According to r2SCAN on HSE06 geometries, a N(O) center in anatase TiO2 (charge +2, spin 1/2, about Cs symmetry, nucleus: Ti with 5 O at 1.84 to 1.96 Å and 1 N at 2.08 Å, 2.08 Å from the atom with the most spin) (remark: this charge is never the stable one; in a test radical the isotropic part was over 25% off the all-electron value) has a ⁴⁷Ti isotropic hyperfine coupling constant of 3.98 MHz and an anisotropic HFCC b(⁴⁷Ti) in A∥ = A_iso + 2b of 0.19 MHz.
According to HSE06, the V(Ti)–V(O) pair in tetragonal SrTiO3 (charge -1, spin 1/2, on the O site with 4 Sr and 2 Ti at a mean 2.49 Å, about C1 symmetry, nucleus: Ti with 6 O at 1.84 to 2.03 Å, 2.0 Å from the atom with the most spin) (remark: this charge is never the stable one; some of the distortion may be the host's own) has a ⁴⁷Ti isotropic hyperfine coupling constant of 3.81 MHz, an anisotropic HFCC b(⁴⁷Ti) in A∥ = A_iso + 2b of -0.43 MHz, a nuclear quadrupole coupling constant CQ of ⁴⁷Ti of -17.4 MHz, an EFG asymmetry parameter η of 0.81, an integrated spin magnetization in the atom's Voronoi volume of -0.037 electrons and a s-projected spin magnetization within the atom's PAW sphere of -0.002 electrons.
At the DD-PBE0 on HSE06 geometries level, the V(O)–Ti(Hf) pair in m-HfO2 (charge -1, spin 1/2, on the O site with 3 Hf at a mean 2.08 Å, about C1 symmetry, nucleus: Ti with 6 O at 2.04 to 2.41 Å, part of the defect and with the most spin) (remark: transition-metal guests' couplings missed their lab check; much of the isotropic part may be the PAW potential's error; the orbital term is left out, and may be large) shows a ⁴⁷Ti isotropic hyperfine coupling constant of 25.1 MHz.